Simulation summary

amorphous oxide of Ga and Zn in the atomic ratio 1:1, O atom (bonded to 1 Ga and 3 Zn; 3.36 Å from the defect) at interstitial H (charge -1; as a hydroxyl; nearest metals Ga at 2.5 Å, Zn at 2.6 Å, Zn at 2.8 Å, Zn at 2.8 Å and Ga at 3.1 Å)
functional: LAK on r2SCAN geometries
remark: such values missed their lab check; a learned potential made the glass; metals trap two of the electrons; includes a lasting rearrangement of the glass
quadrupole coupling C_Q of ¹⁷O: 3.58 MHz

amorphous oxide of Ga and Zn in the atomic ratio 2:1, O atom (bonded to 2 Ga and 1 Zn; 2.95 Å from the defect) at an O vacancy (charge +2; the missing O was bonded to 3 Ga; nearest metals Ga at 2.3 Å, Ga at 2.4 Å, Ga at 2.7 Å, Zn at 2.9 Å and Ga at 3.1 Å)
functional: HSE06 on r2SCAN geometries
remark: such values missed their lab check; a learned potential made the glass; includes a lasting rearrangement of the glass
quadrupole coupling C_Q of ¹⁷O: 5.64 MHz

amorphous oxide of In and Ga in the atomic ratio 1:5, O atom (bonded to 3 Ga; 3.17 Å from the defect) at an O vacancy (charge 0; the missing O was bonded to 1 In and 2 Ga; nearest metals Ga at 1.3 Å, Ga at 1.4 Å, In at 2.6 Å, Ga at 3.3 Å and In at 3.7 Å)
functional: LAK on r2SCAN geometries
remark: such values missed their lab check; a learned potential made the glass
quadrupole coupling C_Q of ¹⁷O: 2.79 MHz

amorphous oxide of In and Zn in the atomic ratio 2:1, O atom (bonded to 3 In and 1 Zn at 1.91 to 2.64 Å), defect-free, quenched sample 6
functional: r²SCAN
remark: such values missed their lab check; a learned potential made the glass
quadrupole coupling C_Q of ¹⁷O: 3.64 MHz
field-gradient asymmetry η: 0.50

amorphous oxide of In and Ga in the atomic ratio 1:2, O atom (bonded to 1 In and 2 Ga; 1.72 Å from the defect) at interstitial H (charge -1; as a hydroxyl; nearest metals Ga at 2.5 Å, In at 2.6 Å, Ga at 2.8 Å, In at 2.9 Å and Ga at 2.9 Å)
functional: r²SCAN
remark: such values missed their lab check; a learned potential made the glass; metals trap two of the electrons, and in HSE06 such forms are almost never as stable as charge +1; includes a lasting rearrangement of the glass; the sign means little, as η is near 1
quadrupole coupling C_Q of ¹⁷O: -4.06 MHz
field-gradient asymmetry η: 0.92

amorphous Ga-Zn oxide (Ga:Zn = 5:1), O atom (bonded to 3 Ga; 2.58 Å from the defect) at interstitial H (charge -1; as H on metal; nearest metals Zn at 1.7 Å, Ga at 1.7 Å, Ga at 2.6 Å, Ga at 2.6 Å and Ga at 3.3 Å)
functional: LAK on r2SCAN geometries
remark: such values missed their lab check; a learned potential made the glass; usually not the lowest form at this charge
quadrupole coupling C_Q of ¹⁷O: 6.30 MHz

amorphous 2:3:1 indium-gallium-zinc oxide, O atom (bonded to 3 In and 1 Ga; 3.11 Å from the defect) at an O vacancy holding one H (charge +1; as H on metal; the missing O was bonded to 1 In, 1 Ga and 1 Zn; nearest metals In at 1.7 Å, Zn at 2.1 Å, Ga at 2.4 Å, In at 3.2 Å and In at 3.4 Å)
functional: LAK on r2SCAN geometries
remark: such values missed their lab check; a learned potential made the glass; includes a lasting rearrangement of the glass; the sign means little, as η is near 1
quadrupole coupling C_Q of ¹⁷O: 2.27 MHz

amorphous oxide of In and Ga in the atomic ratio 2:1, O atom (bonded to 4 In; 2.78 Å from the defect) at an O vacancy holding one H (charge -1; as H on metal; the missing O was bonded to 2 In and 1 Ga; nearest metals In at 1.6 Å, Ga at 1.8 Å, In at 2.2 Å, In at 3.5 Å and In at 3.5 Å)
functional: r²SCAN
remark: such values missed their lab check; a learned potential made the glass; it may ionize in a larger cell; metals trap two of the electrons, and in HSE06 such forms are almost never as stable as charge +1; the sign means little, as η is near 1
quadrupole coupling C_Q of ¹⁷O: 2.26 MHz
field-gradient asymmetry η: 0.96

amorphous 1:4:1 indium-gallium-zinc oxide, O atom (bonded to 2 Ga and 1 Zn; 2.62 Å from the defect) at an O vacancy holding two H (charge +2; as one H on metal and a hydroxyl; the missing O was bonded to 3 Ga; nearest metals Ga at 1.5 Å, Zn at 2.9 Å, Ga at 3.0 Å, Ga at 3.0 Å and Ga at 3.0 Å)
functional: r²SCAN
remark: such values missed their lab check; a learned potential made the glass; includes a lasting rearrangement of the glass
quadrupole coupling C_Q of ¹⁷O: 5.02 MHz
field-gradient asymmetry η: 0.14

amorphous In-Ga-Zn oxide (In:Ga:Zn = 3:2:1), O atom (bonded to 3 In and 2 Zn; 3.43 Å from the defect) at interstitial H (charge +1; as a hydroxyl; nearest metals Ga at 2.4 Å, Zn at 2.7 Å, In at 2.7 Å, Ga at 2.8 Å and In at 3.2 Å)
functional: HSE06 on r2SCAN geometries
remark: such values missed their lab check; a learned potential made the glass
quadrupole coupling C_Q of ¹⁷O: -3.39 MHz